Formula & System & Functional & Remark & Result \\
\hline
N substituting for O, with H added, near the a-Al₂O₃/a-InGaZn₄O₇ interface & 2.2 Å into the amorphous InGaZn4O7 from interface 1 & HSE06 & one site in one model; a metastable level; the passivant doesn't stay bonded at the defect; includes a wider rearrangement of the stack; an unsure charge correction; this method missed its lab check & (+4/+3) charge transition level above the a-InGaZn₄O₇ VBM 1.39 eV \\
N on O's site near the interface of amorphous HfO2 on amorphous InGaZn4O7 & 5.5 Å into the amorphous HfO2 from interface 2, at a site bonded to 4 Hf & HSE06 & one site in one model; includes a wider rearrangement of the stack; not converged with the cell's size; this method missed its lab check & (+5/+4) charge transition level above the a-InGaZn₄O₇ VBM 2.33 eV; (+5/+4) charge transition level below the CBM of amorphous InGaZn₄O₇ 0.14 eV; (+5/+4) charge transition level above the a-HfO₂ VBM 2.19 eV; (+5/+4) charge transition level below the CBM of amorphous HfO₂ 3.36 eV; (+4/-1) charge transition level above the a-InGaZn₄O₇ VBM 2.37 eV; (+4/-1) charge transition level below the CBM of amorphous InGaZn₄O₇ 0.11 eV \\